Computed values

Formula & Symmetry & System & Theory & Remark & Result \\
\hline
tetragonal tantalum dioxide (100)/α-AlAsO4(0001) interface & - & - & r2SCAN+rVV10 & this method failed a lab check: work of separation & W_sep 1.35 J m⁻² \\
cubic lutetium oxide (110) covered by cubic cadmium selenide (110) & - & - & r2SCAN+rVV10 with HSE06 band edges & - & VBM of CdSe relative to Lu2O3 1.66 eV; CBM of CdSe relative to Lu2O3 -2.66 eV \\
β-Mo2N(100)/hexagonal tungsten mononitride (10-10) interface & - & - & r2SCAN+rVV10 & - & W_sep 3.33 J m⁻²; smallest cross-interface atomic separation 2.04 Å; contact potential difference -1.08 eV \\
fcc gold(110)/orthorhombic barium zinc oxysulfide (011) interface, lattice match 3 & - & - & r2SCAN+rVV10 & this method failed a lab check: work of separation & W_sep 1.07 J m⁻² \\
potassium(110)/orthorhombic perovskite-structured lanthanum scandate (100) & - & - & r2SCAN+rVV10 & this method failed a lab check: a work of adhesion's change between two substrates & W_sep 0.480 J m⁻²; work of adhesion (capped at twice the metal surface energy) 0.265 J m⁻²; wetting angle 0 degrees \\
rhombohedral KDyS2(0001)/orthorhombic TaVO5(010) interface & - & - & r2SCAN+rVV10 & - & W_sep 0.514 J m⁻²; smallest cross-interface atomic separation 2.66 Å; dipole potential step across the interface -4.17 eV \\
fcc gold(111)/rhombohedral boron subphosphide (0001) interface, lattice match 3 & - & - & r2SCAN+rVV10 & this method failed a lab check: work of separation & W_sep 2.86 J m⁻² \\
C15 YNi2(100)/hexagonal gallium nitride (10-10) interface & - & - & r2SCAN+rVV10 & this method failed a lab check: work of separation & W_sep 2.89 J m⁻² \\
Pm-3m MgAu(110) on Cmcm NaAlF4(010) & - & - & r2SCAN+rVV10 & this method failed a lab check: work of separation & W_sep 0.334 J m⁻² \\
cubic potassium zinc fluoride (110)/tetragonal copper indium sulfide (110) interface & - & - & r2SCAN+rVV10 & - & W_sep 0.908 J m⁻²; smallest cross-interface atomic separation 2.21 Å; dipole potential step across the interface 0.108 eV \\
hexagonal lanthanum(0001)/X1-La2SiO5(10-1) interface & - & - & r2SCAN+rVV10 & this method failed a lab check: work of separation & W_sep 1.11 J m⁻² \\
half-Heusler ZrCoBi(100)/tetragonal Cu2CdSiTe4(001) interface & - & - & r2SCAN+rVV10 & - & W_sep 1.95 J m⁻²; smallest cross-interface atomic separation 2.53 Å; dipole potential step across the interface -0.400 eV \\
monoclinic CuAl(001)/tetragonal TiAlN2(001) [rock salt (100)] interface, lattice match 2 & - & - & r2SCAN+rVV10 & - & W_sep 2.16 J m⁻²; smallest cross-interface atomic separation 1.97 Å; contact potential difference 2.83 eV \\
I4/mmm Bi2O2Se(112) on I4/mcm TlInSe2(110) & - & - & r2SCAN+rVV10 & - & W_sep 0.479 J m⁻²; smallest cross-interface atomic separation 2.90 Å; dipole potential step across the interface -0.233 eV \\
fcc aluminum(111)/α-V2C(110) interface & - & - & r2SCAN+rVV10 & - & W_sep 4.31 J m⁻²; smallest cross-interface atomic separation 2.53 Å; contact potential difference 0.219 eV \\
iridium in copper at 400 K & - & - & DFT-r2SCAN & - & Gibbs energy of GB segregation -0.128 eV; minimum segregation energy -0.261 eV; volume increase per atom of solute in solid solution 3.79 Å3 \\
Ca2Hg & Pnma & (101) surface & DFT-r2SCAN & - & surface energy 0.64 J m⁻² \\
monolayer phosphorene on Os(10-10) & - & - & r2SCAN+rVV10 with HSE06 band edges & the sheet didn't stay whole; this method failed a lab check: a barrier's change between two contacts, against spectra & Schottky barrier height for electrons 0.803 eV; Schottky barrier height for holes 0.715 eV \\
Fm-3m GeTe(100) on I-42m Cu2CdSiTe4(001) & - & - & r2SCAN+rVV10 & - & W_sep 0.502 J m⁻²; smallest cross-interface atomic separation 2.54 Å; dipole potential step across the interface -0.0623 eV \\
Fm-3m TaC(100) on Fm-3m Cu(111), fit 2 & - & - & r2SCAN+rVV10 & - & W_sep 2.37 J m⁻²; smallest cross-interface atomic separation 2.06 Å; contact potential difference -1.36 eV \\
hexagonal cadmium(0001)/fcc copper(100) interface, lattice match 4 & - & - & r2SCAN+rVV10 & - & W_sep 2.11 J m⁻²; smallest cross-interface atomic separation 2.70 Å; contact potential difference -0.757 eV \\
orthorhombic Fe3Al2Si4(010)/rhombohedral bismuth selenide (0001) interface & - & - & r2SCAN+rVV10 & - & smallest cross-interface atomic separation 2.31 Å; dipole potential step across the interface -0.728 eV \\
gallium antimonide/In0.5Ga0.5As0.9375Sb0.0625 interface, pseudomorphic on GaSb(001) & - & - & HSE06 + SOC & - & CBM of In0.5Ga0.5As0.9375Sb0.0625 relative to GaSb -0.783 eV; VBM of GaSb relative to In0.5Ga0.5As0.9375Sb0.0625 0.335 eV; computed bandgap of GaSb 0.589 eV; computed bandgap of In0.5Ga0.5As0.9375Sb0.0625 0.141 eV \\
orthorhombic YGe(111)/rhombohedral Ba3As2O8(01-15) interface & - & - & r2SCAN+rVV10 & this method failed a lab check: work of separation & W_sep 1.13 J m⁻² \\
ZrCuSiP & P4/nmm & (111) surface & DFT-r2SCAN & - & surface energy 1.63 J m⁻² \\
I41/amd Sn(110) on R-3m Ba2PCl(0001) & - & - & r2SCAN+rVV10 & - & smallest cross-interface atomic separation 3.10 Å; dipole potential step across the interface 0.506 eV \\
gallium nitride/In0.125Al0.8125Ga0.0625N interface, pseudomorphic on GaN(10−10) & - & - & HSE06 + SOC & - & CBM of In0.125Al0.8125Ga0.0625N relative to GaN 0.456 eV; computed bandgap of GaN 3.22 eV; computed bandgap of In0.125Al0.8125Ga0.0625N 4.07 eV \\
PbI2 on SnS2 & - & - & r2SCAN+rVV10 with HSE06 band edges & - & CBM of PbI2 relative to SnS2 0.666 eV \\
Sc5Ti3N8 & R-3m & - & DFT-r2SCAN & - & epitaxial strain on 4H-SiC(0001) at the optimal symmetry-conserving lattice match 0.6 %; minimum coincidence cell area A_min on 4H-SiC(0001) for a misfit of at most 2% 33 Å²; strain ε of the best simple, symmetry-retaining epitaxial fit to 4H-SiC(0001) 0.6 %; lattice mismatch strain on 4H-SiC(0001) (best simple match) 0.6 % \\
R-3m Ba3V2O8(01-12) on R-3m NaLuS2(10-14) & - & - & r2SCAN+rVV10 & - & W_sep 0.863 J m⁻²; smallest cross-interface atomic separation 2.13 Å; dipole potential step across the interface -1.14 eV \\
pyrochlore LHO & Fd-3m & (110) surface & DFT-r2SCAN & - & surface energy 1.42 J m⁻² \\
monoclinic alumina(100)/tetragonal AlInP2(001) [zincblende (100)] interface & - & - & r2SCAN+rVV10 & - & W_sep 0.509 J m⁻²; smallest cross-interface atomic separation 2.38 Å; dipole potential step across the interface -0.608 eV \\